Relaxed structures from a DFT study of Al on Nb's site at the 1/2⟨111⟩ screw dislocation in Nb (Im-3m)

They can include metastable forms and reference structures, such as a clean host or a free molecule. Learned potentials proposed many of the starting structures, and made any amorphous part.

The defect in the dipole's cell (AlNb404), relaxed in PBEsol with the first 222 atoms held:
405
Lattice="20.0833 -20.8592 1.4861 20.0833 20.8592 -1.4861 0 0 8.5031" pbc="T T T"
Nb 20.99 17.399 -1.175
Nb 11.526 10.426 -0.655
Nb 15.645 8.146 -0.403
Nb 15.648 12.7 -0.422
Nb 23.69 12.772 -0.394
Nb 19.711 10.424 -0.332
Nb 19.703 15.042 -0.294
Nb 15.62 3.591 -0.241
Nb 6.013 5.881 -0.106
Nb 19.572 19.676 -0.13
Nb 15.473 -1.025 0.122
Nb 10.142 3.651 0.221
Nb 10.147 8.156 0.206
Nb 4.822 -1.022 0.353
Nb 26.31 12.783 0.428
Nb 14.277 5.873 0.534
Nb 14.278 10.423 0.451
Nb 11.457 -8.085 0.644
Nb 11.462 -3.385 0.558
Nb 18.362 8.129 0.621
Nb 18.365 12.718 0.604
Nb 22.359 15.099 0.624
Nb 8.775 1.329 0.714
Nb 4.669 3.598 0.686
Nb 18.322 17.317 0.713
Nb 7.535 -5.726 0.917
Nb 14.212 1.311 0.86
Nb 8.76 5.883 1.038
Nb 18.024 -5.757 1.225
Nb 3.562 -3.392 1.203
Nb 7.447 -1.036 1.178
Nb 18.022 -15.104 1.255
Nb 22.016 -12.722 1.275
Nb 18.009 -10.43 1.293
Nb 14.088 -3.372 1.294
Nb 12.903 8.155 1.34
Nb 26.103 -10.428 1.428
Nb 14.072 -8.076 1.438
Nb 3.401 1.272 1.47
Nb 12.898 3.611 1.486
Nb 17.011 10.423 1.508
Nb 24.991 15.132 1.475
Nb 17.003 5.857 1.586
Nb 21.047 12.747 1.558
Nb 17.01 14.989 1.551
Nb 10.148 -5.739 1.67
Nb 10.145 -1.034 1.655
Nb 20.99 17.399 1.659
Nb 7.389 3.617 1.793
Nb 20.809 -19.681 2.008
Nb 6.207 -3.37 2.03
Nb 16.736 -3.391 2.119
Nb 12.847 -1.041 2.131
Nb 20.678 -15.047 2.173
Nb 20.67 -10.429 2.211
Nb 11.53 5.879 2.225
Nb 11.526 10.426 2.18
Nb 16.691 -12.777 2.273
Nb 24.733 -12.705 2.3
Nb 16.692 -8.084 2.259
Nb 2.158 -1.094 2.29
Nb 12.761 -5.727 2.421
Nb 6.077 1.315 2.434
Nb 15.645 8.146 2.431
Nb 15.648 12.7 2.413
Nb 23.69 12.772 2.44
Nb 28.855 -10.43 2.534
Nb 19.711 10.424 2.502
Nb 19.703 15.042 2.541
Nb 11.511 1.324 2.578
Nb 15.62 3.591 2.593
Nb 8.84 -8.084 2.707
Nb 6.013 5.881 2.729
Nb 19.572 19.676 2.705
Nb 8.831 -3.384 2.768
Nb 15.473 -1.025 2.956
Nb 10.147 8.156 3.04
Nb 19.392 -17.403 3.054
Nb 19.336 -8.107 3.14
Nb 10.142 3.651 3.055
Nb 23.371 -14.994 3.162
Nb 19.334 -12.752 3.156
Nb 23.37 -10.428 3.205
Nb 15.388 -5.726 3.211
Nb 4.822 -1.022 3.187
Nb 15.38 -10.431 3.275
Nb 14.278 10.423 3.285
Nb 26.31 12.783 3.262
Nb 27.473 -12.699 3.39
Nb 11.462 -3.385 3.392
Nb 14.277 5.873 3.369
Nb 18.365 12.718 3.439
Nb 11.457 -8.085 3.478
Nb 8.775 1.329 3.548
Nb 4.669 3.598 3.52
Nb 18.362 8.129 3.456
Nb 22.359 15.099 3.459
Nb 18.322 17.317 3.547
Nb 14.212 1.311 3.694
Nb 7.535 -5.726 3.752
Nb 8.76 5.883 3.872
Nb 22.059 -17.322 4
Nb 3.562 -3.392 4.038
Nb 7.447 -1.036 4.012
Nb 18.022 -15.104 4.089
Nb 22.016 -12.722 4.109
Nb 18.009 -10.43 4.128
Nb 18.024 -5.757 4.059
Nb 14.088 -3.372 4.128
Nb 12.903 8.155 4.175
Nb 26.103 -10.428 4.262
Nb 14.072 -8.076 4.272
Nb 3.401 1.272 4.305
Nb 12.898 3.611 4.321
Nb 17.011 10.423 4.342
Nb 24.991 15.132 4.309
Nb 17.003 5.857 4.421
Nb 21.047 12.747 4.392
Nb 17.01 14.989 4.386
Nb 10.148 -5.739 4.504
Nb 10.145 -1.034 4.489
Nb 20.99 17.399 4.494
Nb 7.389 3.617 4.627
Nb 20.809 -19.681 4.843
Nb 6.207 -3.37 4.864
Nb 20.678 -15.047 5.007
Nb 20.67 -10.429 5.046
Nb 16.736 -3.391 4.953
Nb 12.847 -1.041 4.966
Nb 11.526 10.426 5.014
Nb 16.691 -12.777 5.107
Nb 24.733 -12.705 5.135
Nb 16.692 -8.084 5.093
Nb 2.158 -1.094 5.124
Nb 11.53 5.879 5.059
Nb 15.648 12.7 5.247
Nb 12.761 -5.727 5.255
Nb 6.077 1.315 5.268
Nb 15.645 8.146 5.265
Nb 19.711 10.424 5.336
Nb 23.69 12.772 5.275
Nb 28.855 -10.43 5.368
Nb 11.511 1.324 5.412
Nb 15.62 3.591 5.428
Nb 19.703 15.042 5.375
Nb 8.84 -8.084 5.541
Nb 19.572 19.676 5.539
Nb 8.831 -3.384 5.602
Nb 6.013 5.881 5.563
Nb 15.473 -1.025 5.79
Nb 19.392 -17.404 5.888
Nb 10.142 3.651 5.89
Nb 10.147 8.156 5.874
Nb 23.371 -14.994 5.996
Nb 19.334 -12.752 5.99
Nb 23.37 -10.427 6.039
Nb 19.336 -8.107 5.975
Nb 15.388 -5.726 6.045
Nb 4.822 -1.022 6.022
Nb 15.38 -10.431 6.11
Nb 14.278 10.423 6.12
Nb 26.31 12.783 6.096
Nb 27.473 -12.699 6.225
Nb 11.462 -3.385 6.226
Nb 14.277 5.873 6.203
Nb 11.457 -8.085 6.313
Nb 18.362 8.129 6.29
Nb 18.365 12.718 6.273
Nb 22.359 15.099 6.293
Nb 8.775 1.329 6.382
Nb 4.669 3.598 6.355
Nb 18.322 17.317 6.382
Nb 14.212 1.311 6.529
Nb 7.535 -5.726 6.586
Nb 8.76 5.883 6.706
Nb 22.059 -17.322 6.834
Nb 7.447 -1.036 6.847
Nb 18.022 -15.104 6.923
Nb 22.016 -12.722 6.943
Nb 18.024 -5.757 6.894
Nb 3.562 -3.392 6.872
Nb 18.009 -10.43 6.962
Nb 14.088 -3.372 6.962
Nb 12.903 8.155 7.009
Nb 26.103 -10.428 7.097
Nb 14.072 -8.075 7.106
Nb 3.401 1.272 7.139
Nb 24.991 15.132 7.143
Nb 12.898 3.611 7.155
Nb 17.011 10.423 7.177
Nb 21.047 12.747 7.226
Nb 17.01 14.989 7.22
Nb 10.148 -5.739 7.339
Nb 10.145 -1.034 7.324
Nb 17.003 5.857 7.255
Nb 7.389 3.617 7.461
Nb 20.809 -19.681 7.677
Nb 6.207 -3.37 7.699
Nb 20.678 -15.047 7.841
Nb 16.736 -3.391 7.787
Nb 12.847 -1.041 7.8
Nb 16.691 -12.777 7.942
Nb 20.67 -10.429 7.88
Nb 16.692 -8.084 7.927
Nb 11.53 5.879 7.894
Nb 24.733 -12.705 7.969
Nb 2.158 -1.094 7.958
Nb 12.761 -5.727 8.089
Nb 6.077 1.315 8.103
Nb 28.855 -10.43 8.202
Nb 11.511 1.324 8.247
Nb 8.84 -8.084 8.375
Nb 8.831 -3.384 8.437
Nb 19.392 -17.403 8.723
Nb 23.371 -14.994 8.831
Nb 19.334 -12.752 8.824
Nb 19.336 -8.107 8.809
Nb 15.38 -10.431 8.944
Nb 23.37 -10.427 8.874
Nb 15.388 -5.726 8.88
Nb 27.473 -12.699 9.059
Nb 22.059 -17.322 9.669
Nb 27.621 10.424 -0.591
Nb 23.687 8.089 -0.384
Nb 19.691 5.812 -0.263
Nb 23.613 3.406 -0.242
Nb 34.165 3.363 -0.164
Nb 19.56 1.174 -0.064
Nb 30.206 1.004 0.119
Nb 30.199 5.687 0.189
Nb 27.498 -3.584 0.427
Nb 36.983 -1.273 0.406
Nb 26.312 8.074 0.445
Nb 26.216 3.426 0.607
Nb 22.374 10.428 0.588
Nb 32.936 1.023 0.695
Nb 36.818 3.391 0.672
Nb 22.345 5.76 0.653
Nb 18.31 3.532 0.764
Nb 31.619 -5.89 0.854
Nb 22.242 1.091 0.853
Nb 32.824 5.703 0.949
Nb 18.136 -1.099 1.015
Nb 22.077 -3.528 1.116
Nb 26.219 -1.276 1.061
Nb 35.721 -3.605 1.193
Nb 31.624 -1.316 1.166
Nb 28.923 8.062 1.229
Nb 22.024 -8.129 1.262
Nb 28.868 3.3 1.27
Nb 12.906 12.694 1.323
Nb 14.063 -12.795 1.447
Nb 26.105 -5.855 1.354
Nb 25.006 10.427 1.438
Nb 35.557 1.023 1.518
Nb 24.975 5.755 1.521
Nb 21.043 8.106 1.572
Nb 10.15 -10.44 1.678
Nb 30.229 -8.162 1.678
Nb 30.258 -3.664 1.668
Nb 24.917 1.051 1.728
Nb 20.975 3.455 1.702
Nb 16.89 1.266 1.822
Nb 20.813 -1.186 1.938
Nb 31.521 3.358 1.91
Nb 34.369 -5.887 1.987
Nb 31.532 8.06 1.997
Nb 20.69 -5.811 2.144
Nb 24.769 -3.573 2.142
Nb 27.622 10.425 2.245
Nb 24.738 -8.141 2.287
Nb 28.939 -1.41 2.276
Nb 34.319 -1.323 2.277
Nb 27.612 5.689 2.287
Nb 38.225 1.092 2.421
Nb 12.762 -10.439 2.469
Nb 28.849 -5.884 2.504
Nb 27.567 0.994 2.541
Nb 23.69 8.082 2.457
Nb 23.639 3.39 2.595
Nb 19.693 5.811 2.573
Nb 34.17 3.365 2.671
Nb 19.571 1.171 2.762
Nb 33.004 -3.63 2.924
Nb 23.511 -1.25 2.876
Nb 19.4 -3.461 3.006
Nb 30.272 1.007 2.956
Nb 30.217 5.708 3.028
Nb 23.385 -5.849 3.135
Nb 15.382 -15.14 3.233
Nb 36.989 -1.274 3.24
Nb 27.489 -3.607 3.264
Nb 26.317 8.074 3.284
Nb 27.475 -8.157 3.378
Nb 26.285 3.349 3.431
Nb 22.373 10.429 3.421
Nb 32.938 1.023 3.52
Nb 36.822 3.392 3.506
Nb 22.35 5.755 3.492
Nb 18.313 3.531 3.597
Nb 31.622 -5.897 3.69
Nb 22.238 1.086 3.689
Nb 18.14 -1.097 3.849
Nb 32.83 5.707 3.786
Nb 26.198 -1.282 3.891
Nb 35.718 -3.606 4.027
Nb 22.081 -3.524 3.954
Nb 31.646 -1.352 4.008
Nb 22.022 -8.13 4.097
Nb 28.904 3.337 4.117
Nb 28.922 8.059 4.063
Nb 26.108 -5.856 4.19
Nb 12.906 12.692 4.16
Nb 14.064 -12.796 4.28
Nb 35.567 1.022 4.349
Nb 24.993 5.728 4.338
Nb 25.006 10.426 4.274
Nb 21.044 8.107 4.407
Nb 10.15 -10.442 4.512
Nb 30.23 -8.164 4.513
Nb 30.251 -3.654 4.51
Nb 20.981 3.458 4.531
Nb 24.92 1.039 4.576
Nb 16.888 1.266 4.654
Nb 31.543 3.373 4.748
Nb 34.372 -5.895 4.822
Nb 20.813 -1.193 4.768
Nb 31.534 8.068 4.833
Nb 20.691 -5.809 4.979
Nb 24.777 -3.566 4.971
Nb 24.739 -8.139 5.125
Nb 28.909 -1.351 5.08
Nb 34.318 -1.325 5.113
Nb 27.611 5.693 5.137
Nb 27.622 10.423 5.076
Nb 12.763 -10.437 5.302
Nb 28.85 -5.879 5.337
Nb 38.224 1.091 5.258
Nb 23.693 8.081 5.291
Nb 23.639 3.392 5.422
Nb 19.693 5.811 5.405
Nb 27.582 1.026 5.452
Nb 34.174 3.367 5.504
Nb 19.569 1.175 5.597
Nb 23.515 -1.249 5.728
Nb 33.004 -3.633 5.762
Nb 19.398 -3.462 5.839
Nb 30.337 1.011 5.763
Nb 30.22 5.719 5.857
Nb 23.392 -5.842 5.972
Nb 15.387 -15.136 6.068
Nb 27.49 -3.578 6.101
Nb 36.982 -1.276 6.075
Nb 26.312 8.071 6.115
Nb 27.476 -8.151 6.213
Nb 26.273 3.348 6.278
Nb 36.82 3.393 6.342
Nb 22.349 5.762 6.321
Nb 22.374 10.427 6.255
Nb 32.949 1.02 6.361
Nb 18.312 3.533 6.432
Nb 31.618 -5.888 6.521
Nb 22.203 1.09 6.505
Nb 32.829 5.71 6.622
Nb 26.211 -1.225 6.737
Nb 18.141 -1.097 6.683
Nb 22.081 -3.527 6.788
Nb 22.025 -8.128 6.93
Nb 35.72 -3.609 6.863
Nb 31.604 -1.353 6.854
Nb 28.914 3.32 6.948
Nb 28.922 8.065 6.901
Nb 26.11 -5.847 7.027
Nb 12.907 12.691 6.993
Nb 14.065 -12.794 7.116
Nb 25.006 10.43 7.107
Nb 35.561 1.022 7.184
Nb 24.991 5.72 7.175
Nb 21.042 8.108 7.24
Nb 10.151 -10.44 7.348
Nb 30.23 -8.16 7.347
Nb 30.25 -3.652 7.336
Nb 24.815 1.064 7.396
Nb 20.974 3.46 7.37
Nb 16.89 1.265 7.488
Nb 20.808 -1.188 7.607
Nb 31.533 3.356 7.583
Nb 34.368 -5.89 7.657
Nb 31.533 8.064 7.671
Nb 20.691 -5.809 7.813
Nb 24.786 -3.536 7.81
Nb 28.873 -1.284 7.918
Nb 34.31 -1.324 7.948
Nb 24.739 -8.139 7.957
Nb 27.6 5.708 7.963
Nb 12.763 -10.438 8.137
Nb 38.226 1.091 8.091
Nb 28.849 -5.872 8.171
Al 27.423 1.108 8.249
Nb 33 -3.624 8.593
Nb 23.492 -1.244 8.555
Nb 19.398 -3.461 8.674
Nb 23.388 -5.844 8.801
Nb 15.385 -15.137 8.904
Nb 27.475 -8.154 9.046

The defect in the dipole's cell (AlNb404), relaxed in PBEsol with the first 222 atoms held:
405
Lattice="20.0833 -20.8592 1.4861 20.0833 20.8592 -1.4861 0 0 8.5031" pbc="T T T"
Nb 20.99 17.399 -1.175
Nb 27.617 10.427 -0.593
Nb 15.645 8.146 -0.403
Nb 23.69 12.772 -0.394
Nb 19.699 5.807 -0.261
Nb 19.711 10.424 -0.332
Nb 19.703 15.042 -0.294
Nb 15.62 3.591 -0.241
Nb 6.013 5.881 -0.106
Nb 15.473 -1.025 0.122
Nb 10.142 3.651 0.221
Nb 10.147 8.156 0.206
Nb 4.822 -1.022 0.353
Nb 26.31 12.783 0.428
Nb 14.277 5.873 0.534
Nb 11.457 -8.085 0.644
Nb 11.462 -3.385 0.558
Nb 18.362 8.129 0.621
Nb 22.372 10.425 0.586
Nb 18.365 12.718 0.604
Nb 22.359 15.099 0.624
Nb 8.775 1.329 0.714
Nb 4.669 3.598 0.686
Nb 18.316 3.533 0.764
Nb 7.535 -5.726 0.917
Nb 14.212 1.311 0.86
Nb 8.76 5.883 1.038
Nb 18.024 -5.757 1.225
Nb 3.562 -3.392 1.203
Nb 7.447 -1.036 1.178
Nb 18.022 -15.104 1.255
Nb 22.016 -12.722 1.275
Nb 18.009 -10.43 1.293
Nb 14.088 -3.372 1.294
Nb 12.903 8.155 1.34
Nb 14.072 -8.076 1.438
Nb 25.001 10.426 1.438
Nb 3.401 1.272 1.47
Nb 12.898 3.611 1.486
Nb 17.011 10.423 1.508
Nb 24.991 15.132 1.475
Nb 17.003 5.857 1.586
Nb 21.045 8.102 1.573
Nb 21.047 12.747 1.558
Nb 10.149 -10.432 1.682
Nb 10.148 -5.739 1.67
Nb 10.145 -1.034 1.655
Nb 20.99 17.399 1.659
Nb 16.892 1.268 1.823
Nb 7.389 3.617 1.793
Nb 20.809 -19.681 2.008
Nb 6.207 -3.37 2.03
Nb 16.736 -3.391 2.119
Nb 12.847 -1.041 2.131
Nb 20.678 -15.047 2.173
Nb 20.67 -10.429 2.211
Nb 11.53 5.879 2.225
Nb 27.617 10.427 2.242
Nb 16.691 -12.777 2.273
Nb 24.733 -12.705 2.3
Nb 16.692 -8.084 2.259
Nb 2.158 -1.094 2.29
Nb 12.761 -5.727 2.421
Nb 6.077 1.315 2.434
Nb 15.645 8.146 2.431
Nb 23.69 12.772 2.44
Nb 12.764 -10.432 2.472
Nb 19.711 10.424 2.502
Nb 19.703 15.042 2.541
Nb 11.511 1.324 2.578
Nb 15.62 3.591 2.593
Nb 19.699 5.807 2.573
Nb 8.84 -8.084 2.707
Nb 6.013 5.881 2.729
Nb 8.831 -3.384 2.768
Nb 15.473 -1.025 2.956
Nb 10.147 8.156 3.04
Nb 19.392 -17.403 3.054
Nb 19.336 -8.107 3.14
Nb 10.142 3.651 3.055
Nb 23.371 -14.994 3.162
Nb 19.334 -12.752 3.156
Nb 15.388 -5.726 3.211
Nb 4.822 -1.022 3.187
Nb 15.38 -10.431 3.275
Nb 26.31 12.783 3.262
Nb 27.473 -12.699 3.39
Nb 11.462 -3.385 3.392
Nb 14.277 5.873 3.369
Nb 22.372 10.425 3.42
Nb 18.365 12.718 3.439
Nb 11.457 -8.085 3.478
Nb 8.775 1.329 3.548
Nb 4.669 3.598 3.52
Nb 18.362 8.129 3.456
Nb 22.359 15.099 3.459
Nb 18.316 3.533 3.599
Nb 14.212 1.311 3.694
Nb 7.535 -5.726 3.752
Nb 8.76 5.883 3.872
Nb 22.059 -17.322 4
Nb 3.562 -3.392 4.038
Nb 7.447 -1.036 4.012
Nb 18.022 -15.104 4.089
Nb 22.016 -12.722 4.109
Nb 18.009 -10.43 4.128
Nb 18.024 -5.757 4.059
Nb 14.088 -3.372 4.128
Nb 12.903 8.155 4.175
Nb 14.072 -8.076 4.272
Nb 3.401 1.272 4.305
Nb 12.898 3.611 4.321
Nb 17.011 10.423 4.342
Nb 25.001 10.426 4.272
Nb 24.991 15.132 4.309
Nb 17.003 5.857 4.421
Nb 21.044 8.102 4.407
Nb 21.047 12.747 4.392
Nb 10.149 -10.432 4.517
Nb 10.148 -5.739 4.504
Nb 10.145 -1.034 4.489
Nb 20.99 17.399 4.494
Nb 7.389 3.617 4.627
Nb 16.892 1.268 4.657
Nb 20.809 -19.681 4.843
Nb 6.207 -3.37 4.864
Nb 20.678 -15.047 5.007
Nb 20.67 -10.429 5.046
Nb 16.736 -3.391 4.953
Nb 12.847 -1.041 4.966
Nb 16.691 -12.777 5.107
Nb 24.733 -12.705 5.135
Nb 16.692 -8.084 5.093
Nb 2.158 -1.094 5.124
Nb 11.53 5.879 5.059
Nb 27.617 10.427 5.076
Nb 12.764 -10.432 5.306
Nb 12.761 -5.727 5.255
Nb 6.077 1.315 5.268
Nb 15.645 8.146 5.265
Nb 19.711 10.424 5.336
Nb 23.69 12.772 5.275
Nb 11.511 1.324 5.412
Nb 15.62 3.591 5.428
Nb 19.699 5.807 5.407
Nb 19.703 15.042 5.375
Nb 8.84 -8.084 5.541
Nb 8.831 -3.384 5.602
Nb 6.013 5.881 5.563
Nb 15.473 -1.025 5.79
Nb 19.392 -17.404 5.888
Nb 10.142 3.651 5.89
Nb 10.147 8.156 5.874
Nb 23.371 -14.994 5.996
Nb 19.334 -12.752 5.99
Nb 19.336 -8.107 5.975
Nb 15.388 -5.726 6.045
Nb 4.822 -1.022 6.022
Nb 15.38 -10.431 6.11
Nb 26.31 12.783 6.096
Nb 27.473 -12.699 6.225
Nb 11.462 -3.385 6.226
Nb 14.277 5.873 6.203
Nb 11.457 -8.085 6.313
Nb 18.362 8.129 6.29
Nb 22.372 10.425 6.254
Nb 18.365 12.718 6.273
Nb 22.359 15.099 6.293
Nb 8.775 1.329 6.382
Nb 18.316 3.533 6.433
Nb 4.669 3.598 6.355
Nb 14.212 1.311 6.529
Nb 7.535 -5.726 6.586
Nb 8.76 5.883 6.706
Nb 22.059 -17.322 6.834
Nb 7.447 -1.036 6.847
Nb 18.022 -15.104 6.923
Nb 22.016 -12.722 6.943
Nb 18.024 -5.757 6.894
Nb 3.562 -3.392 6.872
Nb 18.009 -10.43 6.962
Nb 14.088 -3.372 6.962
Nb 12.903 8.155 7.009
Nb 14.072 -8.075 7.106
Nb 3.401 1.272 7.139
Nb 25.001 10.426 7.107
Nb 24.991 15.132 7.143
Nb 12.898 3.611 7.155
Nb 21.045 8.102 7.242
Nb 17.011 10.423 7.177
Nb 21.047 12.747 7.226
Nb 10.148 -5.739 7.339
Nb 10.145 -1.034 7.324
Nb 17.003 5.857 7.255
Nb 10.149 -10.432 7.351
Nb 16.892 1.268 7.491
Nb 7.389 3.617 7.461
Nb 20.809 -19.681 7.677
Nb 6.207 -3.37 7.699
Nb 20.678 -15.047 7.841
Nb 16.736 -3.391 7.787
Nb 12.847 -1.041 7.8
Nb 16.691 -12.777 7.942
Nb 20.67 -10.429 7.88
Nb 16.692 -8.084 7.927
Nb 11.53 5.879 7.894
Nb 24.733 -12.705 7.969
Nb 2.158 -1.094 7.958
Nb 12.764 -10.432 8.14
Nb 12.761 -5.727 8.089
Nb 6.077 1.315 8.103
Nb 11.511 1.324 8.247
Nb 8.84 -8.084 8.375
Nb 8.831 -3.384 8.437
Nb 19.392 -17.403 8.723
Nb 23.371 -14.994 8.831
Nb 19.334 -12.752 8.824
Nb 19.336 -8.107 8.809
Nb 15.38 -10.431 8.944
Nb 15.388 -5.726 8.88
Nb 27.473 -12.699 9.059
Nb 22.059 -17.322 9.669
Nb 11.528 10.42 -0.649
Nb 23.688 8.083 -0.382
Nb 15.653 12.703 -0.419
Nb 34.164 3.354 -0.156
Nb 19.573 1.173 -0.071
Nb 19.569 19.677 -0.127
Nb 30.182 0.982 0.245
Nb 30.238 5.721 0.206
Nb 27.523 -3.646 0.436
Nb 36.971 -1.272 0.413
Nb 26.312 8.072 0.438
Nb 14.28 10.424 0.453
Nb 26.281 3.396 0.578
Nb 22.355 5.756 0.648
Nb 32.898 1.033 0.706
Nb 36.814 3.382 0.676
Nb 18.32 17.321 0.714
Nb 31.629 -5.901 0.849
Nb 22.252 1.082 0.848
Nb 26.233 -1.306 0.98
Nb 18.144 -1.095 1.014
Nb 32.845 5.714 0.954
Nb 22.082 -3.537 1.11
Nb 31.563 -1.344 1.147
Nb 35.704 -3.59 1.193
Nb 28.928 8.077 1.234
Nb 22.02 -8.131 1.261
Nb 28.916 3.357 1.304
Nb 12.914 12.69 1.334
Nb 14.072 -12.791 1.449
Nb 26.102 -10.428 1.432
Nb 26.102 -5.892 1.372
Nb 35.547 1.014 1.528
Nb 24.992 5.726 1.495
Nb 17.008 14.996 1.553
Nb 30.237 -8.174 1.688
Nb 30.267 -3.707 1.718
Nb 24.919 1.021 1.732
Nb 20.988 3.451 1.699
Nb 20.826 -1.188 1.935
Nb 31.547 3.375 1.946
Nb 34.371 -5.883 1.988
Nb 31.542 8.075 2.004
Nb 20.688 -5.81 2.141
Nb 24.797 -3.588 2.11
Nb 28.877 -1.34 2.094
Nb 11.529 10.42 2.185
Nb 24.738 -8.145 2.292
Nb 34.293 -1.314 2.287
Nb 27.626 5.726 2.286
Nb 38.219 1.089 2.426
Nb 15.653 12.701 2.415
Nb 28.854 -10.436 2.54
Nb 28.857 -5.899 2.517
Nb 27.537 1.039 2.541
Nb 23.688 8.083 2.451
Nb 23.637 3.392 2.582
Nb 34.167 3.358 2.679
Nb 19.57 19.676 2.708
Nb 19.574 1.173 2.761
Nb 32.989 -3.623 2.925
Nb 23.505 -1.274 2.876
Nb 19.4 -3.458 3.003
Nb 30.237 5.724 3.04
Nb 23.385 -5.849 3.135
Nb 30.208 1.016 3.085
Nb 15.387 -15.142 3.237
Nb 23.37 -10.425 3.209
Nb 36.977 -1.273 3.247
Nb 27.51 -3.609 3.259
Nb 26.312 8.075 3.273
Nb 14.282 10.42 3.289
Nb 27.48 -8.157 3.389
Nb 26.283 3.383 3.398
Nb 32.922 1.027 3.535
Nb 36.818 3.385 3.51
Nb 22.353 5.757 3.483
Nb 18.318 17.32 3.551
Nb 31.631 -5.903 3.697
Nb 22.247 1.087 3.682
Nb 26.191 -1.3 3.824
Nb 18.142 -1.095 3.847
Nb 32.848 5.718 3.793
Nb 22.08 -3.538 3.942
Nb 35.704 -3.593 4.031
Nb 31.579 -1.347 3.976
Nb 22.022 -8.129 4.097
Nb 28.916 3.381 4.15
Nb 28.928 8.075 4.066
Nb 26.111 -5.868 4.196
Nb 12.911 12.694 4.165
Nb 14.072 -12.79 4.284
Nb 26.101 -10.424 4.269
Nb 24.991 5.73 4.326
Nb 35.548 1.015 4.365
Nb 17.009 14.995 4.386
Nb 30.236 -8.169 4.52
Nb 30.243 -3.656 4.531
Nb 20.983 3.453 4.533
Nb 24.899 1.033 4.564
Nb 34.375 -5.881 4.824
Nb 20.819 -1.186 4.77
Nb 31.549 3.371 4.773
Nb 31.544 8.076 4.84
Nb 20.687 -5.808 4.974
Nb 24.791 -3.573 4.967
Nb 28.862 -1.312 4.996
Nb 11.529 10.421 5.02
Nb 24.74 -8.137 5.129
Nb 34.295 -1.317 5.113
Nb 27.622 5.724 5.122
Nb 15.651 12.703 5.25
Nb 28.858 -5.877 5.349
Nb 38.218 1.088 5.261
Nb 23.69 8.081 5.287
Nb 28.854 -10.43 5.375
Nb 27.508 1.089 5.352
Nb 23.635 3.395 5.416
Nb 34.167 3.357 5.516
Nb 19.569 19.677 5.542
Nb 19.571 1.174 5.598
Nb 23.484 -1.266 5.701
Nb 32.971 -3.611 5.771
Nb 19.399 -3.458 5.84
Nb 30.207 1.003 5.912
Nb 30.239 5.723 5.877
Nb 23.371 -10.423 6.043
Nb 23.386 -5.849 5.968
Nb 15.39 -15.142 6.071
Nb 27.528 -3.573 6.102
Nb 36.971 -1.274 6.085
Nb 26.313 8.074 6.108
Nb 14.282 10.422 6.121
Nb 27.478 -8.15 6.224
Nb 26.285 3.381 6.246
Nb 36.814 3.383 6.345
Nb 22.353 5.755 6.317
Nb 32.916 1.004 6.364
Nb 18.318 17.321 6.385
Nb 31.643 -5.913 6.516
Nb 22.244 1.085 6.521
Nb 26.177 -1.272 6.65
Nb 32.846 5.714 6.627
Nb 18.143 -1.095 6.682
Nb 22.077 -3.535 6.78
Nb 31.531 -1.352 6.819
Nb 22.02 -8.13 6.93
Nb 35.702 -3.59 6.864
Nb 28.93 8.077 6.902
Nb 26.12 -5.848 7.034
Nb 28.915 3.37 6.988
Nb 12.913 12.69 7.006
Nb 14.072 -12.791 7.118
Nb 26.101 -10.425 7.101
Nb 35.542 1.014 7.201
Nb 24.992 5.727 7.158
Nb 17.009 14.997 7.221
Nb 30.236 -8.168 7.356
Nb 30.247 -3.674 7.374
Nb 24.91 1.043 7.406
Nb 20.984 3.452 7.369
Nb 20.819 -1.188 7.611
Nb 31.539 3.351 7.612
Nb 34.375 -5.881 7.657
Nb 31.543 8.076 7.672
Nb 20.687 -5.809 7.809
Nb 24.784 -3.585 7.791
Al 28.823 -1.357 7.797
Nb 24.736 -8.145 7.955
Nb 34.271 -1.313 7.952
Nb 27.626 5.728 7.956
Nb 38.217 1.088 8.094
Nb 28.853 -10.434 8.208
Nb 28.87 -5.895 8.179
Nb 27.531 1.045 8.197
Nb 23.641 3.39 8.25
Nb 23.526 -1.275 8.541
Nb 32.979 -3.619 8.591
Nb 19.399 -3.459 8.674
Nb 23.385 -5.855 8.801
Nb 15.387 -15.143 8.906
Nb 23.37 -10.424 8.877
Nb 27.478 -8.16 9.054
